SnSiO₄ [P-42₁m], neutral vacant silicon site (Vac_Si), pure-element reservoirs, 24-atom supercell by PBE+D3(BJ) (remark: doubtful: it includes the strain energy of another functional's geometry) → formation energy 13.01 eV
chalcopyrite GaAgS₂ [I-42d], neutral vacant sulfur site (Vac_S), pure-element reservoirs, 32-atom supercell by MACE-MPA-0 (machine-learned potential) → formation energy 2.31 eV
Na3ZrF8 [Cmcm], neutral F vacancy (next to 1 Na and 1 Zr), 24-atom cell, from the pure elements by SevenNet-l3i5 (machine-learned potential) → formation energy 1.55 eV
Sn₃TiO₈ [C222], neutral titanium on the tin site (Ti_Sn) (site 1 of 2), pure-element reservoirs, 36-atom supercell by SevenNet-0 (machine-learned potential) → formation energy -3.99 eV
CuWTi [P3m1], neutral tungsten on the titanium site (W_Ti), pure-element reservoirs, 27-atom supercell by DFT-PBE → formation energy -0.05 eV
Zr₂TiHfO₈ [C222], neutral vacant oxygen site (Vac_O) (next to 1 Hf and 2 Zr), pure-element reservoirs, 36-atom supercell by DFT-PBEsol → formation energy 6.47 eV
CuAu-ordered Ga2AsSb [P-4m2], neutral Ga interstitial, 32-atom cell, from the pure elements by MACE-MPA-0 (machine-learned potential) → formation energy 1.46 eV
Zn₂Cd₂S₃Te [Pmm2], neutral vacant cadmium site (Vac_Cd) (next to 2 S and 2 Te), pure-element reservoirs, 32-atom supercell by DFT-PBE → formation energy 1.80 eV
TiZrPb₂O₆ [P4mm], neutral vacant oxygen site (Vac_O) (next to 1 Zr), pure-element reservoirs, 30-atom supercell by DFT-PBE → formation energy 4.90 eV
Pt3S2Se4 [C2/m], neutral S-on-Pt antisite (site 2 of 2), 27-atom cell, from the pure elements by PET-OMat-S (machine-learned potential) (remark: doubtful: it includes the strain energy of another functional's geometry) → formation energy 2.20 eV
AgCu5Sn2 [Pmm2], neutral Sn vacancy (site 1 of 2), 32-atom cell, from the pure elements by DFT-r2SCAN → formation energy 1.43 eV
Al₂In₃P₄As [Cm], neutral vacant indium site (Vac_In) (next to 1 As and 3 P), pure-element reservoirs, 30-atom supercell by MACE-MPA-0+D3(BJ) (machine-learned potential) → formation energy 2.88 eV
WTi₂HfSi₈ [Pm], neutral hafnium on the titanium site (Hf_Ti) (site 2 of 2), pure-element reservoirs, 24-atom supercell by MACE-MPA-0 (machine-learned potential) → formation energy 0.30 eV
TiMg₂GeO₆ [R3], neutral germanium on the magnesium site (Ge_Mg) (site 1 of 2), pure-element reservoirs, 40-atom supercell by DFT-PBE → formation energy 4.78 eV
Y2Sc3N5 [C2/m], neutral N-on-Sc antisite (site 2 of 2), 30-atom cell, from the pure elements by PET-OMat-S (machine-learned potential) → formation energy 8.33 eV
Mo₂WTaS₈ [Pmm2], neutral tantalum on the molybdenum site (Ta_Mo) (site 1 of 2), pure-element reservoirs, 24-atom supercell by DFT (LDA) (remark: doubtful: it includes the strain energy of another functional's geometry) → formation energy -0.39 eV